Computed values

When a Mg atom occupying a Sc lattice site (MgSc) (3-fold site) in orthorhombic Sc3P (space group Pnma, orthorhombic) (sublattice concentration 1/24) is calculated with DFT-HSE06, the electronic density of states near the Fermi level (within about 0.4 eV) is 0.554 states/eV per atom.

When cubic CoSe2 (space group Fd-3m, cubic) is calculated with DFT-PBEsol, the electronic density of states near the Fermi level (within about 0.4 eV) is 0.713 states/eV per atom.

We ran r2SCAN+D3(BJ) on tetragonal MoPt9Cu2 (space group P4/mmm, tetragonal) and found that its electronic density of states near the Fermi level (within about 0.4 eV) is 0.903 states/eV per atom.

We ran DFT-HSE06 on tetragonal Y2HfIr3 (space group P4/mmm, tetragonal) (remark: doubtful) and found that its electronic density of states near the Fermi level (within about 0.4 eV) is 0.286 states/eV per atom.

We ran DFT-PBEsol on trigonal ordered Si0.5Ge0.125Sn0.375 (space group P3m1, trigonal) and found that its electronic density of states near the Fermi level (within about 0.4 eV) is 0.110 states/eV per atom.

We ran DFT-PBEsol on a Ni atom occupying a Fe lattice site (NiFe) in rhombohedral Fe3Se4 (space group R-3, rhombohedral) (sublattice concentration 1/12) and found that its electronic density of states near the Fermi level (within about 0.4 eV) is 0.703 states/eV per atom, its spin polarisation near the Fermi level is -4.06 %, its cell spin magnetic moment is 17.39 μB and its largest local magnetic moment (spin contribution) is 1.811 μB.

When tetragonal Pt5GeP (space group P4/mmm, tetragonal) is calculated with HSEsol, the electronic density of states near the Fermi level (within about 0.4 eV) is 0.310 states/eV per atom.

We ran TPSS on cubic Cu4SnSb (space group F-43m, cubic) and found that its electronic density of states near the Fermi level (within about 0.4 eV) is 0.328 states/eV per atom.

When NbCuSe2 (space group P63mc) is calculated with optB88-vdW, the electronic density of states near the Fermi level (within about 0.4 eV) is 0.108 states/eV per atom.

We ran DFT-PBEsol on a neutral In-on-Ti antisite defect (InTi) in tetragonal TiIr2In (space group I4/mmm, tetragonal) (periodic cell with 32 atoms) (remark: doubtful: the average over energy may be far from the value at the Fermi level itself, and can even change the other way) and found that its electronic density of states near the Fermi level (within about 0.4 eV) is 0.327 states/eV per atom.

When orthorhombic SrMgIn3 (space group F222, orthorhombic) is calculated with MS0, the electronic density of states near the Fermi level (within about 0.4 eV) is 0.279 states/eV per atom.

We ran DFT-r2SCAN on a neutral Cu-on-Pd antisite defect (CuPd) (site 2 of 5) in tetragonal Pd12CuSn3 (space group P4/mmm, tetragonal) (periodic cell with 32 atoms) and found that its electronic density of states near the Fermi level (within about 0.4 eV) is 0.600 states/eV per atom.

When a neutral S vacancy (VS) (site 3 of 4) in hexagonal TaNb2WS8 (space group P-6m2, hexagonal) (periodic cell with 48 atoms) is calculated with r2SCAN+D3(BJ), the electronic density of states near the Fermi level (within about 0.4 eV) is 0.424 states/eV per atom.

We ran DFT-r2SCAN on a neutral Ta vacancy (VTa) in monoclinic TaPt4 (space group C2/m, monoclinic) (periodic cell with 30 atoms) and found that its electronic density of states near the Fermi level (within about 0.4 eV) is 0.948 states/eV per atom.

When a neutral Ga-on-Mn antisite defect (GaMn) in tetragonal CuMn4GaSe8 (space group I-4m2, tetragonal) (periodic cell with 28 atoms) is calculated with DFT-HSE06, the electronic density of states near the Fermi level (within about 0.4 eV) is 0.267 states/eV per atom, the spin polarisation near the Fermi level is 99.09 %, the cell spin magnetic moment is 28 μB and the largest local magnetic moment (spin contribution) is 4.299 μB.

When HfPtNiZn (space group I-4m2) is calculated with DFT-PBEsol, the electronic density of states near the Fermi level (within about 0.4 eV) is 0.487 states/eV per atom.